DFT results

Within r²SCAN, Ba3Ir4Zn2 in C2/m is found to have an elastic constant (C44) of 29.0 GPa, an elastic constant (C55) of 18.7 GPa, an elastic constant (C66) of 15.6 GPa, an elastic constant (C15) of -9.3 GPa, an elastic constant (C25) of 12.3 GPa and an elastic constant (C35) of 19.8 GPa. Within r²SCAN, ZnSbF6 in R-3 is found to have an elastic constant (C11) of 36.6 GPa, an elastic constant (C12) of -14.6 GPa, an elastic constant (C13) of 16.1 GPa, an elastic constant (C33) of 65.0 GPa, an elastic constant (C44) of 35.0 GPa and an elastic constant (C14) of -16.3 GPa. Fe3Hf2Si4 in Cmce was studied in r²SCAN, where its elastic constant (C44) equals 97.9 GPa, its elastic constant (C55) equals 128 GPa and its elastic constant (C66) equals 57.0 GPa. Cu2Ni4Y3 in C2/m was studied in r²SCAN, where its elastic constant (C11) equals 152 GPa, its elastic constant (C12) equals 76.5 GPa, its elastic constant (C13) equals 72.8 GPa, its elastic constant (C22) equals 182 GPa, its elastic constant (C23) equals 92.0 GPa and its elastic constant (C33) equals 153 GPa. Within r2SCAN+rVV10, AuLaCaTe3 in P2_1/m is found to have an elastic constant (C46) of 2.6 GPa. YTiO3 in Cc was studied in r2SCAN+U, where its elastic constant (C46) equals -1.3 GPa. Within r²SCAN, GaRu2Ge in Fm-3m is found to have an elastic constant (C11) of 397 GPa, an elastic constant (C12) of 150 GPa and an elastic constant (C44) of 70.0 GPa. Hg3H2As2O8 in C2/c was studied in r2SCAN+rVV10, where its elastic constant (C46) equals -0.4 GPa. Within r²SCAN, InSc2C in R-3m is found to have an elastic constant (C11) of 188 GPa, an elastic constant (C12) of 61.2 GPa, an elastic constant (C13) of 29.7 GPa, an elastic constant (C33) of 188 GPa, an elastic constant (C44) of 40.2 GPa and an elastic constant (C14) of 17.5 GPa. SnTeS4 in P2/m was studied in r2SCAN+rVV10, where its elastic constant (C11) equals 107 GPa, its elastic constant (C12) equals 29.7 GPa, its elastic constant (C13) equals 12.5 GPa, its elastic constant (C22) equals 121 GPa, its elastic constant (C23) equals 12.0 GPa and its elastic constant (C33) equals 27.9 GPa. Within r2SCAN+U, TiNiO3 in P1 is found to have an elastic constant (C24) of 0.8 GPa, an elastic constant (C25) of -3.1 GPa, an elastic constant (C26) of 0.5 GPa, an elastic constant (C34) of 6.3 GPa, an elastic constant (C35) of 1.9 GPa and an elastic constant (C36) of -3.8 GPa. Within r²SCAN, Al4CoSc in Pmma is found to have an elastic constant (C11) of 172 GPa, an elastic constant (C12) of 79.0 GPa, an elastic constant (C13) of 63.5 GPa, an elastic constant (C22) of 204 GPa, an elastic constant (C23) of 61.9 GPa and an elastic constant (C33) of 210 GPa.